Relaxed structures from a DFT study of Fe on Mo's site beside a vacancy of Te in free-standing monolayer 2H-MoTe2

They can include metastable forms and reference structures, such as a clean host or a free molecule. Learned potentials proposed many of the starting structures, and made any amorphous part.

A slab (FeMo35Te71, charge -2, net moment 6 μB), relaxed in r2SCAN+rVV10:
107
Lattice="21.2375 0 0 -10.6187 18.3922 0 0 0 20" pbc="T T F"
Te -1.767 5.134 8.115
Te 1.768 5.133 8.117
Te 3.574 2.013 8.159
Te 7.102 2.044 8.198
Te 10.619 2.048 8.22
Te 14.137 2.044 8.198
Te 17.666 2.012 8.16
Te 8.847 5.123 8.2
Te 12.391 5.123 8.2
Te -3.541 8.201 8.177
Te 3.541 8.202 8.177
Te 7.08 8.19 8.199
Te 10.619 8.2 8.225
Te 14.157 8.19 8.199
Te -5.295 11.241 8.22
Te -1.76 11.236 8.188
Te 1.759 11.236 8.188
Te 5.294 11.241 8.22
Te 8.849 11.276 8.203
Te 12.388 11.277 8.203
Te -7.024 14.288 8.166
Te -3.512 14.292 8.197
Te 0 14.291 8.212
Te 3.511 14.292 8.197
Te 7.024 14.287 8.166
Te -5.238 17.349 8.213
Te 5.237 17.348 8.214
Te -8.712 17.387 8.155
Te -1.747 17.36 8.189
Te 1.747 17.359 8.189
Te 8.71 17.384 8.154
Te 5.278 5.117 8.265
Te 15.96 5.116 8.265
Te 0 8.142 8.272
Te 10.619 14.399 8.284
Mo 3.651 0.011 10
Mo 17.586 0.008 10
Te 0 1.693 10.002
Mo 5.325 3.008 9.999
Mo 15.914 3.007 9.999
Mo 8.846 3.084 9.998
Mo 12.393 3.084 9.998
Mo 2.057 3.277 10
Mo 19.182 3.28 10.001
Mo 0 6.007 10
Mo 10.619 6.132 9.998
Mo -3.453 6.208 9.999
Mo 3.453 6.209 9.999
Mo 7.099 6.16 9.998
Mo 14.139 6.16 9.998
Mo -5.3 9.184 9.999
Mo -1.815 9.221 9.999
Mo 1.815 9.222 9.999
Mo 5.299 9.184 9.998
Mo 8.831 9.232 9.998
Mo 12.407 9.231 9.999
Mo 0 12.237 9.998
Mo -7.064 12.278 9.999
Mo -3.5 12.262 9.998
Mo 3.5 12.262 9.998
Mo 7.064 12.277 9.999
Mo 10.618 12.28 9.999
Mo -8.682 15.34 10
Mo -5.274 15.286 9.999
Mo -1.762 15.327 9.998
Mo 1.761 15.327 9.998
Mo 5.273 15.285 9.999
Mo 8.682 15.339 10
Fe 10.618 17.327 10.002
Mo -3.471 18.389 9.999
Mo 0 18.371 9.998
Mo 3.471 18.39 9.999
Te 5.278 5.117 11.733
Te 15.96 5.117 11.733
Te 0 8.143 11.726
Te 10.619 14.398 11.716
Te 3.575 2.014 11.841
Te 7.102 2.044 11.799
Te 10.619 2.047 11.776
Te 14.136 2.044 11.8
Te 17.665 2.013 11.84
Te 8.848 5.123 11.797
Te 12.39 5.123 11.797
Te -3.541 8.202 11.82
Te 3.541 8.202 11.821
Te 7.08 8.19 11.798
Te 10.619 8.199 11.771
Te 14.157 8.19 11.798
Te -5.294 11.241 11.777
Te -1.76 11.236 11.809
Te 1.759 11.236 11.809
Te 5.293 11.241 11.777
Te 8.849 11.276 11.795
Te 12.388 11.276 11.795
Te -7.024 14.287 11.833
Te -3.511 14.292 11.8
Te 0 14.291 11.784
Te 3.51 14.292 11.8
Te 7.023 14.286 11.833
Te -5.237 17.349 11.785
Te 5.236 17.348 11.785
Te -8.711 17.386 11.847
Te -1.747 17.359 11.808
Te 1.746 17.359 11.807
Te 8.709 17.383 11.848
Te -1.768 5.135 11.885
Te 1.769 5.133 11.883

A slab (FeMo35Te71, charge -2, net moment 4 μB), relaxed in r2SCAN+rVV10:
107
Lattice="21.2375 0 0 -10.6187 18.3922 0 0 0 20" pbc="T T F"
Te 3.596 2.018 8.126
Te 17.637 2.019 8.123
Te -1.772 5.097 8.119
Te 1.771 5.097 8.119
Te 7.116 2.039 8.186
Te 10.618 2.044 8.231
Te 14.119 2.039 8.186
Te 8.848 5.125 8.195
Te 12.388 5.125 8.194
Te -3.539 8.194 8.17
Te 3.538 8.194 8.17
Te 7.079 8.191 8.194
Te 10.618 8.204 8.234
Te 14.157 8.191 8.195
Te -5.298 11.243 8.232
Te -1.76 11.229 8.185
Te 1.759 11.229 8.185
Te 5.298 11.243 8.232
Te 8.85 11.283 8.199
Te 12.387 11.283 8.199
Te -7.033 14.302 8.16
Te -3.515 14.293 8.194
Te 0 14.287 8.222
Te 3.515 14.293 8.194
Te 7.033 14.303 8.161
Te -8.736 17.417 8.15
Te -5.25 17.361 8.237
Te -1.747 17.354 8.183
Te 1.746 17.355 8.183
Te 5.25 17.362 8.238
Te 8.739 17.42 8.152
Te 5.277 5.107 8.287
Te 15.959 5.108 8.287
Te -0.001 8.114 8.289
Te 10.618 14.414 8.296
Mo 7.167 0.009 9.999
Mo 14.069 0.009 9.999
Mo 3.625 0.069 10
Mo 17.612 0.075 10
Te -0.001 1.771 10
Mo 5.339 2.967 9.999
Mo 15.897 2.967 9.999
Mo 8.837 3.09 9.999
Mo 12.399 3.091 9.999
Mo 2.124 3.242 10.001
Mo 19.109 3.24 10
Mo -0.001 5.953 10
Mo 10.618 6.125 9.998
Mo -3.43 6.211 9.999
Mo 3.428 6.211 9.999
Mo 7.113 6.168 9.999
Mo 14.123 6.168 9.999
Mo -1.825 9.217 9.998
Mo 1.825 9.216 9.998
Mo 5.297 9.169 9.999
Mo 8.821 9.241 9.999
Mo 12.415 9.241 9.999
Mo 15.94 9.169 9.998
Mo 0 12.222 9.998
Mo -7.078 12.295 9.999
Mo -3.492 12.265 9.998
Mo 3.491 12.266 9.998
Mo 7.079 12.296 9.999
Mo 10.618 12.279 9.999
Mo -5.281 15.275 9.999
Mo -1.771 15.33 9.999
Mo 1.771 15.33 9.998
Mo 5.281 15.275 9.999
Mo -8.676 15.367 9.999
Mo 8.676 15.369 10
Fe 10.621 17.44 10.007
Mo 0 18.353 9.999
Te 5.277 5.108 11.711
Te 15.959 5.108 11.711
Te -0.001 8.115 11.708
Te 10.618 14.412 11.703
Te 7.117 2.039 11.812
Te 10.618 2.044 11.766
Te 14.118 2.039 11.812
Te 8.848 5.125 11.802
Te 12.388 5.126 11.803
Te -3.539 8.195 11.827
Te 3.538 8.195 11.828
Te 7.079 8.191 11.803
Te 10.618 8.204 11.763
Te 14.157 8.192 11.803
Te -5.297 11.242 11.765
Te -1.759 11.229 11.812
Te 1.759 11.229 11.812
Te 5.297 11.243 11.765
Te 8.85 11.282 11.799
Te 12.387 11.282 11.799
Te -7.033 14.301 11.838
Te -3.515 14.292 11.804
Te 0 14.287 11.775
Te 3.515 14.293 11.804
Te 7.033 14.303 11.838
Te -5.249 17.361 11.761
Te -1.747 17.354 11.814
Te 1.746 17.354 11.814
Te 5.25 17.362 11.76
Te 3.597 2.018 11.874
Te 17.637 2.019 11.877
Te -1.774 5.098 11.88
Te 1.772 5.099 11.881
Te -8.732 17.415 11.855
Te 8.735 17.418 11.853

A slab (FeMo35Te71, charge -2, net moment 6 μB), relaxed in r2SCAN+rVV10:
107
Lattice="21.2375 0 0 -10.6187 18.3922 0 0 0 20" pbc="T T F"
Te 3.593 2.018 8.141
Te 17.652 2.014 8.149
Te -1.766 5.205 8.101
Te 1.767 5.202 8.102
Te 7.108 2.035 8.225
Te 14.132 2.035 8.225
Te 8.844 5.108 8.249
Te -3.544 8.228 8.21
Te 3.544 8.229 8.209
Te 7.074 8.173 8.244
Te 14.164 8.172 8.244
Te 8.844 11.235 8.241
Te 12.394 11.235 8.241
Te -1.763 11.263 8.229
Te 1.762 11.263 8.229
Te -7.048 14.282 8.203
Te -3.521 14.302 8.235
Te 3.519 14.301 8.235
Te 7.046 14.28 8.204
Te -8.787 17.336 8.163
Te -5.263 17.347 8.234
Te 5.262 17.346 8.234
Te 8.788 17.335 8.169
Te -1.754 17.366 8.237
Te 1.753 17.366 8.238
Te 10.62 2.043 8.271
Te 5.265 5.108 8.31
Te 12.396 5.107 8.25
Te 15.974 5.106 8.311
Te 0 8.187 8.309
Te 10.619 8.17 8.277
Te -5.301 11.246 8.267
Te 5.3 11.245 8.267
Te -0.001 14.309 8.259
Te 10.62 14.301 8.255
Te 0.001 1.927 9.094
Fe 10.618 17.801 9.9
Mo 3.58 0.003 9.984
Mo 7.118 0.001 10.034
Mo 14.12 0.001 10.034
Mo 5.322 2.97 10.021
Mo 15.916 2.969 10.023
Mo 8.836 3.069 10.047
Mo 12.404 3.068 10.048
Mo 2.102 3.336 9.965
Mo 19.145 3.343 9.966
Mo 0 6.039 10.015
Mo 7.094 6.147 10.043
Mo 14.146 6.147 10.044
Mo -3.43 6.234 10.025
Mo 3.43 6.236 10.024
Mo -5.304 9.186 10.044
Mo 5.303 9.186 10.044
Mo 8.827 9.205 10.046
Mo 12.411 9.204 10.046
Mo -1.824 9.252 10.037
Mo 1.824 9.252 10.037
Mo 10.619 12.239 10.03
Mo -7.084 12.277 10.037
Mo -3.509 12.279 10.042
Mo 0 12.256 10.044
Mo 3.508 12.278 10.042
Mo 7.084 12.276 10.037
Mo -8.775 15.309 10.002
Mo -5.298 15.295 10.025
Mo -1.774 15.337 10.042
Mo 1.773 15.335 10.042
Mo 5.295 15.295 10.026
Mo 8.776 15.307 10
Mo -0.001 18.37 10.047
Mo 7.035 18.383 9.991
Mo 10.619 6.106 10.05
Te 5.248 5.094 11.75
Te -8.878 17.423 11.741
Te 8.87 17.419 11.744
Te 3.511 2.002 11.84
Te 7.08 2.032 11.846
Te 10.619 2.042 11.826
Te 14.159 2.031 11.847
Te 17.734 2.002 11.837
Te 8.837 5.107 11.847
Te 12.402 5.106 11.847
Te 15.991 5.093 11.752
Te 0.001 8.165 11.751
Te 7.071 8.171 11.846
Te 10.619 8.174 11.82
Te 14.168 8.171 11.847
Te 8.849 11.249 11.836
Te 12.389 11.249 11.836
Te -5.305 11.251 11.816
Te 5.305 11.25 11.817
Te -7.071 14.312 11.84
Te -3.536 14.311 11.838
Te -0.001 14.31 11.827
Te 3.535 14.31 11.839
Te 7.071 14.312 11.839
Te 10.619 14.333 11.765
Te -5.307 17.361 11.795
Te -1.768 17.368 11.846
Te 1.766 17.368 11.846
Te 5.301 17.358 11.8
Te -1.748 5.14 11.899
Te 1.75 5.137 11.896
Te -3.536 8.21 11.862
Te 3.536 8.21 11.862
Te -1.765 11.258 11.854
Te 1.764 11.258 11.854

A slab (FeMo35Te71, charge -2, net moment 4 μB), relaxed in HSE06:
107
Lattice="21.0747 0 0 -10.5374 18.2512 0 0 0 20" pbc="T T F"
Te -1.759 5.104 8.114
Te 1.758 5.102 8.116
Te 3.571 1.995 8.162
Te 7.057 2.009 8.207
Te 10.537 2.021 8.233
Te 14.018 2.009 8.207
Te 17.504 1.995 8.162
Te 8.779 5.07 8.209
Te 12.296 5.07 8.209
Te -3.511 8.146 8.177
Te 3.511 8.145 8.177
Te 7.024 8.114 8.202
Te 10.537 8.121 8.24
Te 14.05 8.114 8.202
Te -5.251 11.144 8.236
Te 1.744 11.15 8.194
Te 5.25 11.143 8.236
Te -1.744 11.15 8.194
Te 8.777 11.171 8.208
Te 12.298 11.171 8.208
Te -6.958 14.162 8.162
Te -3.48 14.175 8.212
Te 0 14.175 8.228
Te 3.481 14.174 8.211
Te 6.958 14.161 8.162
Te -8.666 17.241 8.212
Te -5.186 17.192 8.202
Te -1.729 17.217 8.203
Te 1.729 17.217 8.203
Te 5.186 17.192 8.202
Te 8.666 17.241 8.212
Te 5.231 5.073 8.289
Te 15.844 5.074 8.289
Te 0 8.076 8.299
Te 10.537 14.25 8.287
Mo 3.673 -0.001 9.999
Te -0.003 1.726 9.992
Mo 5.302 2.965 10.001
Mo 8.778 3.047 10.004
Mo 12.297 3.047 10.003
Mo 15.772 2.965 10.001
Mo 2.074 3.269 9.999
Mo 18.997 3.274 9.999
Mo -0.001 5.939 10.001
Mo 7.053 6.111 10.001
Mo 10.537 6.065 10.001
Mo 14.022 6.111 10.001
Mo -3.407 6.186 10
Mo 3.408 6.184 10
Mo 5.26 9.095 10.001
Mo 8.754 9.149 9.999
Mo 12.32 9.149 9.999
Mo 15.814 9.096 10
Mo -1.814 9.162 10.002
Mo 1.814 9.161 10.002
Mo 0 12.134 10.005
Mo -7.012 12.179 9.999
Mo -3.467 12.161 10.003
Mo 3.467 12.16 10.003
Mo 7.011 12.179 9.999
Mo 10.537 12.157 9.997
Mo -8.606 15.169 9.997
Mo -5.237 15.158 10.002
Mo -1.747 15.204 10.006
Mo 1.747 15.204 10.006
Mo 5.236 15.158 10.001
Mo 8.606 15.169 9.996
Fe 10.538 17.173 9.993
Mo -3.447 18.226 10.004
Mo 0 18.222 10.006
Mo 3.448 18.226 10.004
Mo 6.865 18.249 9.998
Te 5.231 5.074 11.712
Te 15.844 5.074 11.711
Te 0 8.075 11.705
Te 10.537 14.25 11.705
Te 3.569 1.995 11.838
Te 7.055 2.01 11.798
Te 10.538 2.024 11.776
Te 14.02 2.01 11.798
Te 17.506 1.994 11.837
Te 8.778 5.072 11.795
Te 12.296 5.072 11.795
Te -3.513 8.145 11.825
Te 3.513 8.144 11.825
Te 7.026 8.115 11.798
Te 10.537 8.123 11.759
Te 14.049 8.116 11.798
Te -5.254 11.143 11.766
Te -1.746 11.149 11.813
Te 1.746 11.148 11.813
Te 5.254 11.143 11.766
Te 8.778 11.172 11.788
Te 12.296 11.172 11.788
Te -6.963 14.161 11.836
Te -3.484 14.174 11.796
Te 0 14.174 11.784
Te 3.484 14.174 11.796
Te 6.963 14.161 11.835
Te -8.672 17.242 11.778
Te -5.19 17.192 11.801
Te -1.731 17.218 11.808
Te 1.731 17.218 11.808
Te 5.19 17.192 11.801
Te 8.672 17.242 11.778
Te -1.76 5.103 11.886
Te 1.76 5.101 11.885

A slab (FeMo35Te71, charge -2, net moment 4 μB), relaxed in HSE06:
107
Lattice="21.0747 0 0 -10.5374 18.2512 0 0 0 20" pbc="T T F"
Te -1.751 5.146 8.09
Te 1.755 5.145 8.093
Te 3.556 1.984 8.168
Te 7.053 2.009 8.196
Te 10.54 2.021 8.231
Te 14.028 2.005 8.195
Te 17.533 1.974 8.174
Te 8.776 5.064 8.208
Te 12.304 5.062 8.207
Te 7.022 8.107 8.201
Te 10.539 8.106 8.241
Te 14.055 8.104 8.201
Te -3.514 8.165 8.17
Te 3.513 8.165 8.17
Te -5.258 11.149 8.236
Te 5.253 11.147 8.236
Te 12.301 11.149 8.209
Te -1.75 11.169 8.188
Te 1.743 11.167 8.188
Te 8.774 11.151 8.213
Te -6.985 14.165 8.175
Te -3.498 14.186 8.207
Te -0.004 14.188 8.225
Te 3.488 14.18 8.206
Te 6.973 14.157 8.169
Te -8.728 17.212 8.209
Te -5.219 17.202 8.208
Te -1.742 17.224 8.201
Te 1.739 17.222 8.201
Te 5.215 17.192 8.211
Te 8.734 17.2 8.227
Te 5.217 5.07 8.301
Te 15.865 5.063 8.302
Te -0.001 8.102 8.306
Te 10.536 14.195 8.26
Te 0.002 1.931 10.003
Mo 5.303 2.946 10
Mo 15.78 2.937 10
Mo 8.773 3.041 10
Mo 12.309 3.04 10
Mo 2.134 3.361 10
Mo 18.949 3.367 10
Mo 0.001 5.953 10
Mo 7.049 6.106 10
Mo 10.54 6.05 10
Mo 14.031 6.103 10
Mo -3.385 6.215 10
Mo 3.39 6.214 10
Mo 5.261 9.098 10
Mo 8.754 9.13 10
Mo 12.324 9.13 10.001
Mo 15.812 9.099 10
Mo -1.826 9.186 10
Mo 1.822 9.185 10
Mo -0.004 12.146 10
Mo 10.542 12.131 10.001
Mo -7.02 12.172 10.001
Mo -3.475 12.173 10
Mo 3.467 12.17 10
Mo 7.013 12.171 10.001
Mo -8.671 15.141 10.001
Mo 8.657 15.112 10.001
Mo -5.254 15.169 10.001
Mo -1.76 15.211 10
Mo 1.752 15.208 10
Mo 5.241 15.158 10.001
Fe 10.563 17.573 10.002
Mo -6.92 18.229 10.001
Mo -3.466 18.237 10
Mo -0.001 18.221 10
Mo 3.462 18.234 10
Mo 6.924 18.213 10.001
Te 5.217 5.07 11.7
Te 15.865 5.063 11.698
Te -0.001 8.102 11.694
Te 10.536 14.195 11.742
Te 3.556 1.985 11.833
Te 7.053 2.009 11.804
Te 10.54 2.021 11.769
Te 14.028 2.005 11.805
Te 17.532 1.974 11.827
Te 8.776 5.064 11.793
Te 12.304 5.062 11.793
Te 7.022 8.106 11.8
Te 10.539 8.106 11.76
Te 14.055 8.103 11.8
Te -3.514 8.165 11.83
Te 3.513 8.165 11.83
Te -5.258 11.148 11.765
Te 5.253 11.146 11.765
Te 12.301 11.149 11.792
Te -1.75 11.169 11.812
Te 1.743 11.167 11.812
Te 8.774 11.151 11.789
Te -6.985 14.164 11.827
Te -3.498 14.185 11.794
Te -0.004 14.187 11.776
Te 3.487 14.18 11.795
Te 6.972 14.157 11.833
Te -8.727 17.212 11.794
Te -5.219 17.202 11.793
Te -1.741 17.224 11.799
Te 1.739 17.222 11.8
Te 5.214 17.192 11.79
Te 8.733 17.2 11.776
Te -1.751 5.146 11.91
Te 1.754 5.145 11.907

A slab (FeMo35Te71, charge -2, net moment 6 μB), relaxed in HSE06:
107
Lattice="21.0747 0 0 -10.5374 18.2512 0 0 0 20" pbc="T T F"
Te -1.749 5.139 8.085
Te 1.76 5.097 8.135
Te 3.572 1.998 8.168
Te 7.06 2.018 8.208
Te 10.544 2.026 8.223
Te 14.04 2.014 8.206
Te 17.566 1.969 8.224
Te 8.785 5.076 8.209
Te 12.304 5.071 8.215
Te -3.516 8.142 8.19
Te 3.514 8.139 8.18
Te 7.03 8.119 8.207
Te 10.54 8.126 8.232
Te 14.049 8.118 8.205
Te -5.253 11.148 8.226
Te -1.748 11.147 8.194
Te 1.74 11.147 8.193
Te 5.245 11.136 8.226
Te 8.779 11.178 8.213
Te 12.296 11.18 8.216
Te 6.947 14.149 8.178
Te -6.958 14.168 8.168
Te -3.484 14.177 8.21
Te -0.006 14.173 8.217
Te 3.47 14.163 8.207
Te -8.624 17.246 8.173
Te -5.179 17.204 8.194
Te -1.731 17.22 8.197
Te 1.722 17.218 8.205
Te 5.139 17.176 8.164
Te 8.582 17.207 8.182
Te 5.24 5.078 8.277
Te 15.845 5.072 8.264
Te 0.007 8.089 8.281
Te 10.541 14.276 8.29
Te -0.013 1.667 10
Mo 5.305 2.985 10
Mo 12.304 3.039 10
Mo 15.784 2.996 10
Mo 8.792 3.052 10
Mo 2.039 3.236 10
Mo 19.079 3.353 10
Mo -0.008 5.974 10
Mo 7.052 6.11 10
Mo 10.542 6.077 10
Mo 14.046 6.108 10
Mo -3.427 6.158 10
Mo 3.427 6.173 10
Mo 5.259 9.1 10
Mo 12.314 9.147 10
Mo 15.807 9.111 10
Mo -1.798 9.155 10
Mo 1.809 9.157 10
Mo 8.767 9.151 10
Mo -0.005 12.139 10
Mo -7.003 12.178 10
Mo -3.475 12.158 10
Mo 3.467 12.151 10
Mo 6.996 12.158 10
Mo 10.536 12.176 10
Mo -8.597 15.198 10
Mo -5.232 15.172 10
Mo -1.744 15.204 10
Mo 1.737 15.193 10
Mo 5.206 15.166 10
Mo 8.6 15.182 10
Fe 10.531 17.185 10
Mo -6.847 18.249 10
Mo -3.443 18.232 10
Mo -0.007 18.233 10
Mo 3.452 18.227 10
Mo 6.797 18.152 10
Te 5.24 5.078 11.723
Te 15.845 5.072 11.736
Te 0.007 8.089 11.719
Te 10.541 14.276 11.71
Te 3.572 1.998 11.832
Te 7.06 2.018 11.792
Te 10.544 2.026 11.777
Te 14.04 2.014 11.794
Te 17.566 1.97 11.776
Te 8.785 5.076 11.791
Te 12.304 5.071 11.785
Te -3.516 8.142 11.81
Te 3.514 8.139 11.82
Te 7.03 8.119 11.793
Te 10.54 8.126 11.768
Te 14.049 8.118 11.795
Te -5.253 11.148 11.774
Te -1.748 11.147 11.806
Te 1.74 11.147 11.807
Te 5.245 11.136 11.774
Te 8.779 11.178 11.787
Te 12.296 11.18 11.784
Te 6.947 14.149 11.822
Te -6.958 14.168 11.831
Te -3.484 14.177 11.79
Te -0.006 14.173 11.783
Te 3.47 14.163 11.793
Te -8.624 17.246 11.827
Te -5.179 17.205 11.805
Te -1.731 17.22 11.803
Te 1.722 17.218 11.795
Te 5.139 17.176 11.836
Te 8.582 17.206 11.819
Te -1.749 5.138 11.915
Te 1.76 5.097 11.865

A slab (FeMo35Te71, charge -2, net moment 6 μB), relaxed in HSE06:
107
Lattice="21.0747 0 0 -10.5374 18.2512 0 0 0 20" pbc="T T F"
Te -1.755 5.225 8.081
Te 1.758 5.178 8.132
Te 3.581 1.994 8.187
Te 17.538 1.971 8.238
Te -3.523 8.171 8.245
Te 3.518 8.168 8.236
Te -6.976 14.148 8.233
Te 6.972 14.153 8.234
Te -8.684 17.162 8.193
Te -5.207 17.199 8.245
Te 5.164 17.171 8.188
Te 7.056 2.011 8.266
Te 10.54 2.022 8.293
Te 14.037 2.006 8.268
Te 5.229 5.069 8.332
Te 8.778 5.059 8.284
Te 12.304 5.054 8.29
Te 15.846 5.07 8.312
Te 0.006 8.143 8.322
Te 7.022 8.103 8.275
Te 10.537 8.097 8.299
Te 14.052 8.104 8.273
Te 5.253 11.145 8.287
Te 8.771 11.141 8.277
Te 12.302 11.138 8.278
Te -5.257 11.15 8.288
Te -1.751 11.176 8.26
Te 1.745 11.176 8.258
Te -3.492 14.185 8.275
Te -0.006 14.193 8.284
Te 3.482 14.176 8.276
Te 10.541 14.177 8.27
Te -1.741 17.227 8.274
Te 1.731 17.228 8.282
Te 8.692 17.189 8.265
Te -0.009 1.926 8.939
Fe 10.6 17.686 9.924
Mo 5.287 2.963 10.047
Mo 15.792 2.99 10.044
Mo 2.04 3.293 9.973
Mo 19.084 3.396 9.952
Mo -0.01 6.026 10.025
Mo -3.427 6.175 10.036
Mo 3.419 6.191 10.04
Mo -8.697 15.144 10.023
Mo 8.706 15.131 10.022
Mo 6.824 18.135 10.017
Mo -6.928 18.225 10.017
Mo 8.781 3.034 10.074
Mo 12.304 3.021 10.074
Mo 7.037 6.093 10.066
Mo 10.538 6.058 10.074
Mo 14.055 6.092 10.064
Mo 5.264 9.112 10.065
Mo 8.765 9.121 10.068
Mo 12.309 9.117 10.068
Mo 15.802 9.12 10.066
Mo -1.8 9.18 10.056
Mo 1.807 9.183 10.057
Mo 10.538 12.145 10.051
Mo -7.013 12.165 10.062
Mo -3.489 12.17 10.067
Mo -0.004 12.163 10.068
Mo 3.483 12.163 10.066
Mo 7.005 12.164 10.059
Mo -5.256 15.177 10.053
Mo -1.754 15.21 10.07
Mo 1.744 15.203 10.069
Mo 5.238 15.193 10.051
Mo -3.482 18.234 10.062
Mo -0.008 18.239 10.075
Mo 3.499 18.218 10.061
Te 8.777 17.261 11.716
Te 3.492 1.986 11.844
Te 17.646 1.975 11.773
Te 5.207 5.059 11.773
Te 15.869 5.06 11.787
Te 0.004 8.111 11.772
Te 10.537 8.103 11.842
Te 5.258 11.148 11.841
Te -5.262 11.153 11.844
Te 8.776 11.156 11.843
Te 12.295 11.152 11.845
Te 3.499 14.183 11.849
Te 10.54 14.208 11.791
Te -8.772 17.246 11.774
Te -5.249 17.213 11.843
Te 7.025 2.011 11.859
Te 10.541 2.022 11.858
Te 14.07 2.006 11.854
Te -1.734 5.132 11.919
Te 1.736 5.104 11.887
Te 8.771 5.061 11.861
Te 12.313 5.057 11.854
Te -3.511 8.144 11.864
Te 3.507 8.146 11.874
Te 7.018 8.103 11.86
Te 14.056 8.102 11.861
Te -1.752 11.165 11.869
Te 1.746 11.166 11.87
Te -7.005 14.182 11.862
Te -3.508 14.191 11.853
Te -0.005 14.191 11.855
Te 6.999 14.184 11.854
Te -1.754 17.229 11.865
Te 1.745 17.229 11.857
Te 5.21 17.185 11.901

A slab (FeMo35Te71, charge -2, net moment 2 μB), relaxed in HSE06:
107
Lattice="21.0747 0 0 -10.5374 18.2512 0 0 0 20" pbc="T T F"
Te -1.756 5.105 8.119
Te 1.757 5.105 8.12
Te 3.566 1.999 8.166
Te 7.052 2.013 8.208
Te 10.537 2.025 8.231
Te 14.022 2.013 8.208
Te 17.509 1.999 8.166
Te 8.778 5.072 8.21
Te 12.296 5.072 8.21
Te -3.51 8.147 8.178
Te 3.51 8.147 8.178
Te 7.024 8.116 8.204
Te 10.537 8.123 8.242
Te 14.05 8.116 8.203
Te -5.251 11.144 8.238
Te 5.251 11.145 8.238
Te -1.744 11.154 8.194
Te 1.744 11.154 8.194
Te 8.776 11.171 8.21
Te 12.299 11.171 8.21
Te -6.953 14.158 8.154
Te -3.482 14.178 8.212
Te 0 14.18 8.226
Te 3.482 14.178 8.212
Te 6.953 14.158 8.154
Te -8.678 17.235 8.219
Te -5.195 17.194 8.202
Te -1.733 17.223 8.204
Te 1.733 17.223 8.204
Te 5.195 17.194 8.201
Te 8.678 17.235 8.219
Te 5.231 5.077 8.286
Te 15.844 5.077 8.286
Te 0 8.085 8.292
Te 10.537 14.252 8.303
Mo 3.669 0.001 10.002
Mo 17.405 0.002 10.001
Te 0 1.714 10.001
Mo 5.298 2.975 10.002
Mo 8.778 3.048 10.003
Mo 12.297 3.048 10.003
Mo 15.776 2.974 10.001
Mo 2.054 3.265 10
Mo 19.02 3.266 9.999
Mo 0 5.959 10
Mo 7.05 6.112 10.002
Mo 10.537 6.066 10.002
Mo 14.025 6.112 10.001
Mo -3.413 6.185 10
Mo 3.413 6.185 10.001
Mo 5.26 9.097 10.001
Mo 8.754 9.149 10.001
Mo 12.321 9.149 10.001
Mo 15.814 9.097 10.001
Mo -1.81 9.164 10.002
Mo 1.81 9.164 10.002
Mo 0 12.141 10.004
Mo 10.537 12.149 10
Mo -7.012 12.182 10.001
Mo -3.467 12.163 10.003
Mo 3.467 12.164 10.003
Mo 7.012 12.182 10.001
Mo -8.579 15.16 10.001
Mo -5.242 15.157 10.003
Mo -1.747 15.208 10.004
Mo 1.747 15.208 10.004
Mo 5.242 15.158 10.002
Mo 8.579 15.161 10
Fe 10.537 17.1 10.001
Mo -3.457 18.23 10.004
Mo 0 18.228 10.005
Mo 3.456 18.231 10.003
Te 5.23 5.078 11.717
Te 15.845 5.078 11.716
Te 0 8.084 11.711
Te 10.537 14.251 11.698
Te 3.564 2 11.835
Te 7.05 2.014 11.798
Te 10.537 2.027 11.777
Te 14.024 2.014 11.797
Te 17.511 2 11.836
Te 8.778 5.073 11.795
Te 12.297 5.073 11.794
Te -3.511 8.146 11.824
Te 3.511 8.146 11.824
Te 7.025 8.116 11.799
Te 10.537 8.124 11.761
Te 14.05 8.116 11.799
Te -5.253 11.144 11.766
Te 5.253 11.144 11.766
Te -1.745 11.152 11.812
Te 1.745 11.153 11.812
Te 8.777 11.171 11.792
Te 12.298 11.171 11.792
Te -6.954 14.157 11.849
Te -3.483 14.177 11.794
Te 0 14.18 11.783
Te 3.483 14.177 11.794
Te 6.954 14.158 11.849
Te -8.679 17.235 11.783
Te -5.197 17.194 11.804
Te -1.734 17.224 11.805
Te 1.734 17.224 11.805
Te 5.196 17.194 11.803
Te 8.678 17.235 11.783
Te -1.757 5.104 11.881
Te 1.757 5.104 11.881
